compound	space group	case	functional	remark	result
InBNAs	P-6m2	-	HSE06@PBE	-	calculated E_g (direct) 1.233 eV
B₄N₃P	No. 187	-	PBE+D3(BJ)	-	average volume per atom 10.7 Å3/atom
TiV₄Si₃	No. 140	+3% biaxial strain parallel to (001)	r²SCAN	-	calculated band gap 0.00 eV
BaCaHf2O6	I-42m	-	GGA-PBEsol	doubtful	enthalpy of formation -3.46 eV/atom
Li2TaVSe6	R3	-	PET-OMAD-S (machine-learned potential)	-	bulk modulus K 44 GPa
Ti3CrGaAl11	P4mm	-	GGA-PBE	-	unit cell dimension a 3.882 Å; length of lattice vector c 16.50 Å
SrNiOTe	No. 63	-	GGA-PBE	-	min. optical phonon freq. at Γ (imag. as negative) 29.54 cm-1
HfZrNb2O8	Pmm2	-	PBE+D3(BJ)	-	density 7.460 g/cm³; mean distance to the closest neighbouring atom 2.052 Å; unit cell dimension a 3.562 Å; cell length b 3.565 Å; length of lattice vector c 10.23 Å; average Nb-site bond length (4 nearest neighbors) 2.041 Å